Calculated properties

| Formula | Case | Method | Remark | Result |
|---|---|---|---|---|
| AlH2* + CuI* → AlH2I* + Cu* step on the (001) facet of the η2 phase of CuAl with Al/Cu termination, Miller indices referred to axes b < c < a | - | harmonic transition-state theory on RPBE//rev-vdW-DF2 | the saddle is only one stage's, and another may be higher; DFT didn't follow the whole path | common logarithm of the rate constant of the forward reaction in s⁻¹ per site, at 200 °C and unit coverages 7.3; common logarithm of the rate constant of the forward reaction in s⁻¹ per site, at 300 °C and unit coverages 8.2; common logarithm of the rate constant of the forward reaction in s⁻¹ per site, at 400 °C and unit coverages 8.8; 300 °C reverse rate constant per site at unit coverages, log10(k/s⁻¹) 10.7 |
| reaction Co(Me-amd)2* → Co(CH3NC(CH2)NCH3)(Me-amd)* + H* on Si-terminated CoSi2(111) precovered with 16.1 Si per nm² | 1.49 nm² cell, Me-amd: N,N'-dimethylacetamidinate | harmonic transition-state theory on optB88-vdW//rev-vdW-DF2 | the same calculation in rev-vdW-DF2 missed its lab check on clean surfaces' barriers; may be too fast, as any rise to the separated fragments isn't counted | log₁₀ of the forward rate constant k_f (s⁻¹) at 200 °C -1.4; log₁₀ of the forward rate constant k_f (s⁻¹) at 300 °C 1.0; log₁₀ of the forward rate constant k_f (s⁻¹) at 400 °C 2.6; log10 of the reaction probability per gas-surface collision at 300 °C 0.0 |
| dissociation of adsorbed SiH2Cl2 into SiH2Cl* and Cl* on Si-terminated Mo3Si(110) bearing 3.7 PF3 per nm² | surface cell area 1.35 nm² | harmonic transition-state theory on optB88-vdW//rev-vdW-DF2 | the same calculation in rev-vdW-DF2 missed its lab check on clean surfaces' barriers; the layer rearranges into a higher form than its reference, and a lower one may exist; an adsorbed state may be short-lived | log₁₀ of the forward rate constant k_f (s⁻¹) at 200 °C 9.7; log₁₀ of the forward rate constant k_f (s⁻¹) at 300 °C 10.3; log₁₀ of the forward rate constant k_f (s⁻¹) at 400 °C 10.7 |
| reaction SiI* → I* + Si* on Si-terminated HfSi(210) (axes b < c < a) | - | harmonic transition-state theory on RPBE//rev-vdW-DF2 | - | log₁₀ of the forward rate constant k_f (s⁻¹) at 200 °C 11.3; log₁₀ of the forward rate constant k_f (s⁻¹) at 300 °C 11.5; log₁₀ of the forward rate constant k_f (s⁻¹) at 400 °C 11.6; 300 °C reverse rate constant per site at unit coverages, log10(k/s⁻¹) 7.7 |
| reaction Rh(acac)(cod)* → Rh(cyclo[CCH2CH2CHCHCH2CH2CH])(acac)* + H* on Rh(211) precovered with 4.5 Si per nm² | 1.78 nm² cell, acac: acetylacetonate, cod: 1,5-cyclooctadiene | harmonic transition-state theory on rev-vdW-DF2 | this method missed its lab check on clean surfaces' barriers; may be too fast, as any rise to the separated fragments isn't counted | log₁₀ of the forward rate constant k_f (s⁻¹) at 200 °C 9.2; log₁₀ of the forward rate constant k_f (s⁻¹) at 300 °C 9.9; log₁₀ of the forward rate constant k_f (s⁻¹) at 400 °C 10.5; log10 of the reaction probability per gas-surface collision at 300 °C 0.0 |
| elementary step cyclo[CCH(O)CHCHCH]* → cyclo[C(O)CCHCHCH]* + H* on the Cu(111) surface | - | harmonic transition-state theory on rev-vdW-DF2 | this method missed its lab check on barriers | log₁₀ of the forward rate constant k_f (s⁻¹) at 200 °C 10.1; log₁₀ of the forward rate constant k_f (s⁻¹) at 300 °C 10.7; log₁₀ of the forward rate constant k_f (s⁻¹) at 400 °C 11.1; 300 °C reverse rate constant per site at unit coverages, log10(k/s⁻¹) 7.5 |
| reaction Si2H6* → 2 SiH3* on Ru/Si-terminated CsCl-type RuSi(110) precovered with 6.2 CO per nm² | surface cell area 0.97 nm² | harmonic transition-state theory on RPBE//rev-vdW-DF2 | an adsorbate has partly split; an adsorbed state may be short-lived; it may split as it lands; the reactant is unbound in this method, so this means little | log₁₀ of the forward rate constant k_f (s⁻¹) at 200 °C 5.4; log₁₀ of the forward rate constant k_f (s⁻¹) at 300 °C 6.7; log₁₀ of the forward rate constant k_f (s⁻¹) at 400 °C 7.6 |
| SiBrN(CH3)2* dissociation to N(CH3)2* and SiBr* on the Si termination of ZrSi2(021) (c < a < b setting) | - | harmonic transition-state theory on rev-vdW-DF2 | this method missed its lab check on barriers | log₁₀ of the forward rate constant k_f (s⁻¹) at 200 °C 7.7; log₁₀ of the forward rate constant k_f (s⁻¹) at 300 °C 8.5; log₁₀ of the forward rate constant k_f (s⁻¹) at 400 °C 9.0; 300 °C reverse rate constant per site at unit coverages, log10(k/s⁻¹) 2.8 |
| the reaction AlHF* → AlH* + F* on Al/Ru-terminated RuAl(110) | - | harmonic transition-state theory on RPBE//rev-vdW-DF2 | - | log₁₀ of the forward rate constant k_f (s⁻¹) at 200 °C -4.4; log₁₀ of the forward rate constant k_f (s⁻¹) at 300 °C -1.3; log₁₀ of the forward rate constant k_f (s⁻¹) at 400 °C 0.8; 300 °C reverse rate constant per site at unit coverages, log10(k/s⁻¹) 13.1 |
| *BH3 → *BH2 + *H on Mo(110) predosed with iodine to 6.2 atoms nm⁻² | surface cell area 1.12 nm² | harmonic transition-state theory on r2SCAN+rVV10//rev-vdW-DF2 | the same calculation in rev-vdW-DF2 missed its lab check on clean surfaces' barriers | log₁₀ of the forward rate constant k_f (s⁻¹) at 200 °C 13.0; log₁₀ of the forward rate constant k_f (s⁻¹) at 300 °C 13.1; log₁₀ of the forward rate constant k_f (s⁻¹) at 400 °C 13.1; 300 °C reverse rate constant per site at unit coverages, log10(k/s⁻¹) 8.6 |
| reaction Hf(CH3)(NH2)Cp2* + H* → Hf(NH2)Cp2* + CH4* on Hf/N-terminated HfN(100) | - | harmonic transition-state theory on r2SCAN+rVV10//rev-vdW-DF2 | the same calculation in rev-vdW-DF2 missed its lab check on barriers | common logarithm of the rate constant of the forward reaction in s⁻¹ per site, at 200 °C and unit coverages -10.0; common logarithm of the rate constant of the forward reaction in s⁻¹ per site, at 300 °C and unit coverages -5.9; common logarithm of the rate constant of the forward reaction in s⁻¹ per site, at 400 °C and unit coverages -3.0; 300 °C reverse rate constant per site at unit coverages, log10(k/s⁻¹) -6.9 |
| the reaction Ti(CH3)Cl3* → TiCl3* + CH3* on Al-terminated Al3Ti(110) | - | harmonic transition-state theory on optB88-vdW//rev-vdW-DF2 | the same calculation in rev-vdW-DF2 missed its lab check on barriers; the program warned about an electronic state | log₁₀ of the forward rate constant k_f (s⁻¹) at 200 °C 7.5; log₁₀ of the forward rate constant k_f (s⁻¹) at 300 °C 8.6; log₁₀ of the forward rate constant k_f (s⁻¹) at 400 °C 9.5; 300 °C reverse rate constant per site at unit coverages, log10(k/s⁻¹) 9.6; log10 of the reaction probability per gas-surface collision at 300 °C 0.0 |
| reaction CNH* → NH* + C* on Al-terminated D023-ZrAl3(110) | - | harmonic transition-state theory on RPBE//rev-vdW-DF2 | - | log₁₀ of the forward rate constant k_f (s⁻¹) at 200 °C 8.6; log₁₀ of the forward rate constant k_f (s⁻¹) at 300 °C 9.5; log₁₀ of the forward rate constant k_f (s⁻¹) at 400 °C 10.0; 300 °C reverse rate constant per site at unit coverages, log10(k/s⁻¹) 0.0 |
| reaction AlH3(N(CH3)3)* → AlH2(N(CH3)3)* + H* on Al/Sc-terminated Al3Sc(111) precovered with 3.0 (Cp) per nm² | surface cell area 2.03 nm² | harmonic transition-state theory on r2SCAN+rVV10//rev-vdW-DF2 | the same calculation in rev-vdW-DF2 missed its lab check on clean surfaces' barriers; the surface itself rearranges; may include a further rebuilding of the surface; no saddle, as the path falls straight to the products; may be too fast, as any rise to the separated fragments isn't counted | log₁₀ of the forward rate constant k_f (s⁻¹) at 200 °C 12.1; log₁₀ of the forward rate constant k_f (s⁻¹) at 300 °C 12.1; log₁₀ of the forward rate constant k_f (s⁻¹) at 400 °C 12.1; common logarithm of the reaction probability per surface collision from the gas phase at 300 °C, layer blocking not included 0.0 |
| the reaction H2* → 2 H* on Al/Ir-terminated IrAl(110) precovered with 2.9 N(CH3)2 per nm² | 1.02 nm² cell | harmonic transition-state theory on rev-vdW-DF2 | this method missed its lab check on clean surfaces' barriers; the saddle is mainly another motion than the bond's breaking | log₁₀ of the forward rate constant k_f (s⁻¹) at 200 °C 9.7; log₁₀ of the forward rate constant k_f (s⁻¹) at 300 °C 10.0; log₁₀ of the forward rate constant k_f (s⁻¹) at 400 °C 10.3; 300 °C reverse rate constant per site at unit coverages, log10(k/s⁻¹) 0.1; common logarithm of the reaction probability per surface collision from the gas phase at 300 °C, layer blocking not included -1.8 |
| the reaction Ir(MeCp)(cod)* → Ir(cyclo[CCH2CH2CHCHCH2CH2CH])(MeCp)* + H* on Ir(100) | cod: 1,5-cyclooctadiene | harmonic transition-state theory on r2SCAN+rVV10//rev-vdW-DF2 | the same calculation in rev-vdW-DF2 missed its lab check on barriers | log₁₀ of the forward rate constant k_f (s⁻¹) at 200 °C 8.7; log₁₀ of the forward rate constant k_f (s⁻¹) at 300 °C 9.5; log₁₀ of the forward rate constant k_f (s⁻¹) at 400 °C 10.1; log10 of the reaction probability per gas-surface collision at 300 °C 0.0 |
| the reaction SiCl4* → SiCl3* + Cl* on Ni/Si-terminated NiSi(111) precovered with 6.9 CO per nm² | 1.16 nm² cell | harmonic transition-state theory on optB88-vdW//rev-vdW-DF2 | the same calculation in rev-vdW-DF2 missed its lab check on clean surfaces' barriers; the surface itself rearranges; may be too fast, as any rise to the separated fragments isn't counted | log₁₀ of the forward rate constant k_f (s⁻¹) at 200 °C -6.4; log₁₀ of the forward rate constant k_f (s⁻¹) at 300 °C -3.2; log₁₀ of the forward rate constant k_f (s⁻¹) at 400 °C -0.9; common logarithm of the reaction probability per surface collision from the gas phase at 300 °C, layer blocking not included -13.3 |
| SiFI2* → SiFI* + I* on the Si-terminated Mo5Si3(110) surface | - | harmonic transition-state theory on RPBE//rev-vdW-DF2 | further bonds break past the saddle | log₁₀ of the forward rate constant k_f (s⁻¹) at 200 °C 12.3; log₁₀ of the forward rate constant k_f (s⁻¹) at 300 °C 12.4; log₁₀ of the forward rate constant k_f (s⁻¹) at 400 °C 12.4; 300 °C reverse rate constant per site at unit coverages, log10(k/s⁻¹) 1.0 |
| loss of one H atom from adsorbed CH3N(C)CHCH(O)N(CH3)CH3 to the Co(0001) surface, leaving CH3N(C)CHCH(O)N(CH2)CH3* and H* | - | harmonic transition-state theory on r2SCAN+rVV10//rev-vdW-DF2 | the same calculation in rev-vdW-DF2 missed its lab check on barriers; its magnetic state may differ from rev-vdW-DF2's | log₁₀ of the forward rate constant k_f (s⁻¹) at 200 °C 2.5; log₁₀ of the forward rate constant k_f (s⁻¹) at 300 °C 4.3; log₁₀ of the forward rate constant k_f (s⁻¹) at 400 °C 5.6; 300 °C reverse rate constant per site at unit coverages, log10(k/s⁻¹) 3.7 |
| reaction Cu(P(CH3)3)(Cp)* → Cu(P(CH3)3)* + (Cp)* on Al-terminated θ-CuAl2(001) precovered with 15.9 Al per nm² | surface cell area 1.83 nm² | harmonic transition-state theory on r2SCAN+rVV10//rev-vdW-DF2 | the same calculation in rev-vdW-DF2 missed its lab check on clean surfaces' barriers; an adsorbed state may be short-lived; the saddle has no imaginary mode on a rigid slab; the saddle is mainly another motion than the bond's breaking; may be too fast, as any rise to the separated fragments isn't counted | log₁₀ of the forward rate constant k_f (s⁻¹) at 200 °C 10.4; log₁₀ of the forward rate constant k_f (s⁻¹) at 300 °C 10.7; log₁₀ of the forward rate constant k_f (s⁻¹) at 400 °C 11.0 |
| the reaction CH2C(OH)CHCO* → CH2C(O)CHCO* + H* on Pt(111) | - | harmonic transition-state theory on rev-vdW-DF2 | this method missed its lab check on barriers | log₁₀ of the forward rate constant k_f (s⁻¹) at 200 °C 8.1; log₁₀ of the forward rate constant k_f (s⁻¹) at 300 °C 9.0; log₁₀ of the forward rate constant k_f (s⁻¹) at 400 °C 9.6; 300 °C reverse rate constant per site at unit coverages, log10(k/s⁻¹) 9.2; log10 of the reaction probability per gas-surface collision at 300 °C 0.0 |
| reaction Ti(N(CH3)2)2Cl2* → Ti(N(CH3)2)Cl2* + N(CH3)2* on Si-terminated C54-TiSi2(111) precovered with 8.8 Cl per nm² | surface cell area 1.36 nm² | harmonic transition-state theory on rev-vdW-DF2 | this method missed its lab check on clean surfaces' barriers; the surface itself rearranges; the layer rearranges into a lower form than its reference; counts from the reactant's rearranged layer; the top may be too high, as its layer is in a higher form than the reactant's; the search may have missed a lower arrangement of the layer; may include a further rebuilding of the surface; DFT didn't follow the whole path; may be too fast, as any rise to the separated fragments isn't counted | log₁₀ of the forward rate constant k_f (s⁻¹) at 200 °C -32.4; log₁₀ of the forward rate constant k_f (s⁻¹) at 300 °C -25.4; log₁₀ of the forward rate constant k_f (s⁻¹) at 400 °C -20.4 |
| the reaction CH3OH* → CH3* + OH* on Ru(0001) precovered with 5.9 O per nm² | 1.02 nm² cell | harmonic transition-state theory on optB88-vdW//rev-vdW-DF2 | the same calculation in rev-vdW-DF2 missed its lab check on clean surfaces' barriers | log₁₀ of the forward rate constant k_f (s⁻¹) at 200 °C -6.2; log₁₀ of the forward rate constant k_f (s⁻¹) at 300 °C -2.8; log₁₀ of the forward rate constant k_f (s⁻¹) at 400 °C -0.4; 300 °C reverse rate constant per site at unit coverages, log10(k/s⁻¹) -2.0; common logarithm of the reaction probability per surface collision from the gas phase at 300 °C, layer blocking not included -10.5 |
| surface reaction SiCl4* → SiCl3* + Cl* over CoSi(100) (Co/Si termination) at an iPr-amd coverage of 1.3 per nm² | 1.56 nm² cell, iPr-amd: N,N'-diisopropylacetamidinate | harmonic transition-state theory on RPBE//rev-vdW-DF2 | DFT didn't follow the whole path; may be too fast, as any rise to the separated fragments isn't counted; the reactant is unbound in this method, so this means little | log₁₀ of the forward rate constant k_f (s⁻¹) at 200 °C 4.4; log₁₀ of the forward rate constant k_f (s⁻¹) at 300 °C 5.8; log₁₀ of the forward rate constant k_f (s⁻¹) at 400 °C 6.8 |
| step in which adsorbed NiCl2 and adsorbed B react to give adsorbed NiCl and adsorbed BCl on Ni(111) | - | harmonic transition-state theory on optB88-vdW//rev-vdW-DF2 | the same calculation in rev-vdW-DF2 missed its lab check on barriers; the saddle is only one stage's, and another may be higher; a lower path, on which other bonds change too, may exist; DFT didn't follow the whole path | common logarithm of the rate constant of the forward reaction in s⁻¹ per site, at 200 °C and unit coverages 7.4; common logarithm of the rate constant of the forward reaction in s⁻¹ per site, at 300 °C and unit coverages 8.3; common logarithm of the rate constant of the forward reaction in s⁻¹ per site, at 400 °C and unit coverages 8.9; 300 °C reverse rate constant per site at unit coverages, log10(k/s⁻¹) 4.6 |
| cyclo[CH(SiH2)CHCHCHCH](ads) → cyclo[CH(SiH)CHCHCHCH](ads) + H(ads) on Mo/Si-terminated MoSi2(110) (tetragonal phase) | - | harmonic transition-state theory on RPBE//rev-vdW-DF2 | - | log₁₀ of the forward rate constant k_f (s⁻¹) at 200 °C 11.1; log₁₀ of the forward rate constant k_f (s⁻¹) at 300 °C 11.5; log₁₀ of the forward rate constant k_f (s⁻¹) at 400 °C 11.8; 300 °C reverse rate constant per site at unit coverages, log10(k/s⁻¹) 11.8 |
| reaction SiCH3* + H* → CH4* + Si* on Si/Ti-terminated Ti5Si3(0001) | - | harmonic transition-state theory on r2SCAN+rVV10//rev-vdW-DF2 | the same calculation in rev-vdW-DF2 missed its lab check on barriers; run without spin, with rev-vdW-DF2's change with spin added; the program warned about an electronic state; a stray imaginary mode, so a lower structure may lie near; a lower path, on which other bonds change too, may exist; a much lower path may exist | common logarithm of the rate constant of the forward reaction in s⁻¹ per site, at 200 °C and unit coverages -28.9; common logarithm of the rate constant of the forward reaction in s⁻¹ per site, at 300 °C and unit coverages -21.3; common logarithm of the rate constant of the forward reaction in s⁻¹ per site, at 400 °C and unit coverages -16.0; 300 °C reverse rate constant per site at unit coverages, log10(k/s⁻¹) -10.2 |
| reaction Al(C2H5)3* → Al(C2H5)2* + C2H5* on Al/Ni-terminated NiAl(110) precovered with 3.0 (EtCp) per nm² | surface cell area 1.64 nm² | harmonic transition-state theory on RPBE//rev-vdW-DF2 | it may split as it lands; may be too fast, as any rise to the separated fragments isn't counted; the reactant is unbound in this method, so this means little | log₁₀ of the forward rate constant k_f (s⁻¹) at 200 °C -3.7; log₁₀ of the forward rate constant k_f (s⁻¹) at 300 °C -1.2; log₁₀ of the forward rate constant k_f (s⁻¹) at 400 °C 0.5 |
| the reaction Al(C2H5)(EtCp)* → Al(C2H5)* + (EtCp)* on Al-terminated Ni2Al3(10-11) | - | harmonic transition-state theory on optB88-vdW//rev-vdW-DF2 | the same calculation in rev-vdW-DF2 missed its lab check on barriers; an adsorbate's ring lies on the surface, and has nearly left its metal; the saddle has no imaginary mode on a rigid slab; the barrier may be too low, as DFT didn't follow the whole path | log₁₀ of the forward rate constant k_f (s⁻¹) at 200 °C 12.4; log₁₀ of the forward rate constant k_f (s⁻¹) at 300 °C 12.4; log₁₀ of the forward rate constant k_f (s⁻¹) at 400 °C 12.4 |
| Ta(CH3)3(NH2)Cl2* dissociation to Ta(CH3)3(NH)Cl2* + H* over ε-TaN(10-11) with N termination | - | harmonic transition-state theory on rev-vdW-DF2 | this method missed its lab check on barriers; a bond is so stretched that an adsorbate may be little more than its pieces; a pose with a barely broken bond is lower | log₁₀ of the forward rate constant k_f (s⁻¹) at 200 °C -6.8; log₁₀ of the forward rate constant k_f (s⁻¹) at 300 °C -3.2; log₁₀ of the forward rate constant k_f (s⁻¹) at 400 °C -0.7 |
| the reaction Ir(C2H4)2(Cp)* → Ir(C2H4)(Cp)* + C2H4* on Si-terminated IrSi(011) (axes b < a < c) | - | harmonic transition-state theory on RPBE//rev-vdW-DF2 | the saddle has no imaginary mode on a rigid slab; the reactant is unbound in this method, so this means little | log₁₀ of the forward rate constant k_f (s⁻¹) at 200 °C 11.3; log₁₀ of the forward rate constant k_f (s⁻¹) at 300 °C 12.1; log₁₀ of the forward rate constant k_f (s⁻¹) at 400 °C 12.6 |